DFT results

With HSE06 hybrid DFT, we obtain for a two-dimensional (2D) nanosheet of ScGe2SbS5 (P3m1) (1-layer-thick film) (remark: doubtful) a calculated E_gap of 1.17 eV. Calculations on a two-dimensional (2D) nanosheet of In2SeS (R3m) (3-layer-thick film) with r2SCAN+D3(BJ) yield an effective mass of electrons of 0.19 mₑ.